Simulation summary

r2SCAN+rVV10 run on m-ZrO₂(-111) fluorinated to 18.0 F per nm², reaction Zr* + 4 F* + 2 C2H6(g) → Zr vacancy + ZrF2(C2H5)2(g) + 2 HF(g) at a top Zr atom (originally bonded to 6 F; already out on the surface, 6.4 Å from its lattice site), restructured surface, 1.33 nm² supercell (remark: this method missed its lab check on which materials etch; the surface has many rebuilt forms, and lower ones may exist; the surface is metastable, as it has a lower form) finished: net reaction energy per atom removed = 7.50 eV
HSE06-D3(BJ)//r2SCAN+rVV10 run on fluorinated (110) face of rutile-phase SnO₂ carrying 9.3 fluorine atoms per square nanometer, reaction Sn* + 4 F* + 2 SiBr4(g) → Sn vacancy + SnF2Br2(g) + 2 SiFBr3(g) at a top Sn atom (originally bonded to 5 O and 1 F), 1.29 nm² supercell (remark: r2SCAN+rVV10 missed its lab check on which materials etch; sensitive to the slab's thickness) finished: net reaction energy per atom removed = 3.56 eV
r2SCAN+rVV10 run on ScF₃(s) (Pm-3m), etch reaction ScF3(s) + 3 Hacnac(g) → Sc(acnac)3(g) + 3 HF(g) (acnac = 4-iminopent-2-en-2-olate) finished: net reaction energy per atom removed = 3.42 eV
RPBE//r2SCAN+rVV10 run on bare anatase TiO2(101), reaction Ti* + 4 CH3COOH(g) → Ti vacancy holding 4 H + Ti(CH3COO)4(g) at a top Ti atom (originally bonded to 5 O), 1.55 nm² cell (remark: r2SCAN+rVV10 missed its lab check on which materials etch; the last uptake includes an O atom's return to its site) finished: net reaction energy per atom removed = 0.07 eV
HSE06-D3(BJ)//r2SCAN+rVV10 run on hexacoordinate site on the (01-12) face of GaF₃, reaction Ga* + 3 F* + 3 HNMe2(g) → Ga vacancy + Ga(NMe2)3(g) + 3 HF(g) at a top Ga atom (originally bonded to 6 F), 2.01 nm² supercell (remark: r2SCAN+rVV10 missed its lab check on which materials etch) finished: net reaction energy per atom removed = 5.46 eV
rev-vdW-DF2//r2SCAN+rVV10 run on ZrF₄(100) in the β phase, reaction Zr* + 4 F* + 2 N2H4(g) → Zr vacancy + ZrF4(N2H4)2(g) at a top Zr atom (originally bonded to 6 F), 1.54 nm² supercell (remark: not checked against measurements) finished: net reaction energy per atom removed = 0.59 eV
HSE06-D3(BJ)//r2SCAN+rVV10 run on CoF₂(110), reaction Co* + 2 F* + Al(CH3)3(g) → Co vacancy + CoF(CH3)(g) + AlF(CH3)2(g) at a top Co atom (originally bonded to 5 F), 1.25 nm² supercell (remark: r2SCAN+rVV10 missed its lab check on which materials etch) finished: net reaction energy per atom removed = 3.58 eV
HSE06-D3(BJ)//r2SCAN+rVV10 run on Y₂O₃(s) (Ia-3), etch reaction 1/2 Y2O3(s) + 3 HCl(g) + PEt3(g) → YCl3(PEt3)(g) + 1.5 H2O(g) (remark: only r2SCAN+rVV10 has a lab check's verdict) finished: net reaction energy per atom removed = -0.45 eV
ωB97M-V//r2SCAN+rVV10 run on bulk ZrF4 (C2/c), etch reaction ZrF4(s) + en(g) → ZrF4(en)(g) (en = ethylenediamine) (remark: only r2SCAN+rVV10 has a lab check's verdict) finished: net reaction energy per atom removed = 0.71 eV
HSE06-D3(BJ)//r2SCAN+rVV10 run on CuBr(110), reaction Cu* + Br* + pyridine(g) → Cu vacancy + CuBr(py)(g) (py = pyridine) at a top Cu atom (originally bonded to 3 Br), 1.78 nm² cell (remark: not checked against measurements; the whole slab distorted, so it may not be the real surface) finished: net reaction energy per atom removed = 1.23 eV
rev-vdW-DF2//r2SCAN+rVV10 run on bare hexagonal La2O3(0001), reaction La* + 3 HCl(g) + NH3(g) → La vacancy holding 3 H + LaCl3(NH3)(g) at a top La atom (originally bonded to 6 O), 1.20 nm² cell (remark: not checked against measurements; the last uptake includes an O atom's return to its site) finished: net reaction energy per atom removed = -2.06 eV
HSE06-D3(BJ)//r2SCAN+rVV10 run on PbF₂(s) (Fm-3m), etch reaction PbF2(s) + H2(g) → PbHF(g) + HF(g) (remark: only r2SCAN+rVV10 has a lab check's verdict) finished: net reaction energy per atom removed = 3.51 eV